HISS run on structural model 3 of the Si(001)/SiO₂ interface, Si dangling bond (backed by three Si, a centre of the Pb family) with added S near the interface, distance from interface 1 into the Si: 0.9 Å (remark: one site in one model; a lower structure may be missing; the passivant also bonds to other atoms; its rebonding leaves an atom further out short of a bond; the same calculation in HSE06 missed its lab check) finished: (+1/0) charge transition level above the Si VBM = 0.36 eV